With r²SCAN, we obtain for N interstitial at the Σ5 (210)[001] symmetric tilt GB in fcc Cu (N at one atom per 0.14 nm² of GB, loading along the GB normal at 0 K, no Poisson relaxation, 30-site bicrystal cell, narrowest dimension 3.6 Å, GB separation 12 Å, strain from clean bicrystal length L0, σ > 0 in tension) (remark: a rearranged structure's, as it has already given way in part) a normal stress under 12% tensile strain of 7.4 GPa, a normal stress under 15% tensile strain of 10.8 GPa, a normal stress under 18% tensile strain of 13.5 GPa, a normal stress under 21% tensile strain of 15.6 GPa, a normal stress under 24% tensile strain of 16.9 GPa and a normal stress under 24.75% tensile strain of 17.1 GPa.